TeSe2 [C2, no. 5], two-dimensional crystal, layer count 3 / HSE06+D3 / CBM effective mass 0.64 m₀
AlGa2B3N6 [P31m, no. 157] / DFT (PBEsol) / CBM effective mass 0.57 m₀
Mo2S2SeTe [Pm], sheet, 1 layer / r2SCAN+D3(BJ) / CBM effective mass 0.55 m₀
Cs4CuAgAs2 [C2/m, no. 12] / r2SCAN meta-GGA / CBM effective mass 0.42 m₀
Nb2Mo2O11 [R-3m, no. 166], two-dimensional crystal, layer count 2 / DFT (PBEsol) / CBM effective mass 0.53 m₀
Cs2TeCl4Br2 [I4/mmm] / r2SCAN meta-GGA / CBM effective mass 0.59 m₀
ordered Si0.75Ge0.25C [Amm2, no. 38] / N12 / CBM effective mass 0.37 m₀
CdSbI [P21/m] / TASK / CBM effective mass 0.21 m₀